## indium gallium oxide (amorphous, 1 In per 1 Ga), Ga atom (neighbours O at 1.85, 1.85 and 1.92 Å; H at 1.54 Å; nearest metal In at 3.04 Å; 1.54 Å from the defect) at interstitial H (charge -1; as H on metal; nearest metals Ga at 1.5 Å, Ga at 2.6 Å, Ga at 2.9 Å, In at 2.9 Å and Ga at 3.0 Å)
HSE06 on r²SCAN geometries results
remark: such values missed their lab check; a learned potential made the glass; usually not the lowest form at this charge; includes a lasting rearrangement of the glass
quadrupole coupling C_Q of ⁷¹Ga: -24.6 MHz
field-gradient asymmetry η: 0.29

## indium gallium oxide (amorphous, 1 In per 5 Ga), Ga atom (bonded to 6 O at 1.86 to 2.15 Å), defect-free, quenched sample 7
HSE06 on r²SCAN geometries results
remark: such values missed their lab check; a learned potential made the glass
quadrupole coupling C_Q of ⁷¹Ga: -26.3 MHz

## indium gallium oxide (amorphous, 1 In per 2 Ga), Ga atom (bonded to 4 O; 3.14 Å from the defect) at interstitial H (charge -1; as H on metal; nearest metals Ga at 1.6 Å, Ga at 1.8 Å, Ga at 2.9 Å, Ga at 3.1 Å and In at 3.2 Å)
HSE06 on r²SCAN geometries results
remark: such values missed their lab check; a learned potential made the glass; usually not the lowest form at this charge; includes a lasting rearrangement of the glass
quadrupole coupling C_Q of ⁷¹Ga: 11.4 MHz

## amorphous oxide with a metal composition of In:Ga:Zn = 3:1:1, Ga atom (bonded to 5 O at 1.85 to 2.00 Å), defect-free, quenched sample 7
r²SCAN results
remark: such values missed their lab check; a learned potential made the glass
quadrupole coupling C_Q of ⁷¹Ga: -24.5 MHz
field-gradient asymmetry η: 0.81